Calculations on La₂Ir₅PtCd in Cm with vdW-DF-cx yield a calculated band gap of 0.0 eV.
With DFT-HSE06, we obtain for Ga₃Al₃P₄Sb₂ in P3m1 (in the Ga₃Al₃P₄As₂ lattice) a bulk modulus of 103 GPa.
With SOGGA11, we obtain for C₈H₁₄O₄ in P1 a calculated smallest direct gap of 5.088 eV.
With DFT-r2SCAN, we obtain for TaRh₂Al in P4/mmm (uniaxial [110] strain of -2%) a mean transverse strain of 0.703 %.